Er2RhAs2 (P63/mmc), (10-12)-oriented surface by r²SCAN+rVV10 => work function Φ 3.36 eV
Sc2Ru3RhAl4 (P3m1) by r2SCAN meta-GGA => ΔE_f -0.53 eV/atom
Li5CuO4 (C2/m) by r2SCAN meta-GGA => mean atomic volume 9.4 Å^3/atom
Hf5TiTe4 (Cmmm) by r²SCAN+D4 => maximum atomic magnetic moment μ_max 0.98 Bohr magnetons, magnetisation μ_0M 0.00 T, spin polarization ratio at the Fermi energy (absolute value) 0.00 %, ferromagnetic stabilization energy relative to the lowest competing magnetic order -6 meV per magnetic atom
ordered ZnTe0.75Se0.25 (P-43m), Li atom occupying a Zn lattice site by derived from HSE06 and from a hydrogen-like model (on r²SCAN+rVV10's band mass) => depth of the dopant acceptor level from the nearest band edge 0.08 eV
Hf9Hg5C8 (C2/m) by r2SCAN meta-GGA => D_calc 12.98 g/cm³, signed distance to the hull of all other phases (positive above) 12 meV/atom, cohesive energy of the solid 6.29 eV/atom, N(E_F) 0.29 per eV per atom
YbGeF6 (R-3), (01-15)-oriented surface by r2SCAN meta-GGA => surface formation energy 0.01 J/m^2
MgIr2O6 (P42/mnm) by r2SCAN meta-GGA => magnetization M 0.00 Bohr magnetons per atom
C15b NdMgNi4, (111)-oriented surface by r2SCAN meta-GGA => surface formation energy 1.68 J/m^2
ordered MgTe0.75S0.25 (Pmm2) by the study of doping limits (r²SCAN+rVV10, against HSE06's band edges) => n-type doping limit below the CBM -0.47 eV, p-type pinning energy relative to the VBM 0.14 eV
Ga2Al5IrO12 (P-1) by HSE06 hybrid DFT => magnetization M 0.00 Bohr magnetons per atom
NaLi3Mg4Sb4O16 (C2) by r2SCAN meta-GGA => mean atomic volume 11.6 Å^3/atom
cesium monosilicide (P-43n) by r²SCAN+rVV10 => bulk modulus K 16 GPa
Ba2UO5 (Pnma) by HSE06 hybrid DFT => calculated electronic band gap 3.91 eV
ZnSbO3F (Immm) by HSE06 hybrid DFT => calculated minimum vertical gap between the valence and conduction bands 3.08 eV, bandgap calculated with spin–orbit coupling (SOC) 3.09 eV
RbWO3 (P63/mmc) by r²SCAN+rVV10 => magnetization M 0.00 Bohr magnetons per atom
Co5Ge (P4/mmm), (112)-oriented surface by r2SCAN meta-GGA => surface formation energy 1.91 J/m^2
Hf2SnO6 (Pbcn) by HSE06 hybrid DFT => magnetization M 0.00 Bohr magnetons per atom
Mg18Mo18N35 (P3m1), treated as non-magnetic by r2SCAN meta-GGA => mean atomic volume 9.8 Å^3/atom
α-LiGaGeO4, (10-11)-oriented surface by r2SCAN meta-GGA => surface formation energy 1.44 J/m^2
strontium oxide (P-3m1), (01-13)-oriented surface by r2SCAN meta-GGA (remark: on (01−13), C next to Sr, H to O and Sr) => r2SCAN E_act for surface dissociation of CH4 (gas-phase initial state) 0.09 eV, r2SCAN activation energy for dissociation of adsorbed CH4 0.33 eV, E_TS(CH4 dissociation, r²SCAN) 0.09 eV
V3Ni10Al (C2/m) by HSE06 hybrid DFT => calculated electronic band gap 0.00 eV
HoErOsB6 (Pbam) by DFT-LDA (remark: 4f moments left out) => magnetization M 0.00 Bohr magnetons per atom
BaAgCuGeS4 (C2), carriers: holes by HSE06 hybrid DFT => smallest eigenvalue of the HSE06 hole effective mass tensor 0.50 m0, largest principal hole effective mass (HSE06) 0.79 m0, assured hole DOS mass m_dh calculated with the HSE06 hybrid functional 0.63 m0, HSE06 hole complexity factor 1.0, assured p-type complexity factor at the HSE06 level 1.0, minimum same-k energy spacing between the topmost valence band and the next near the valence band maximum in HSE06 1.28 eV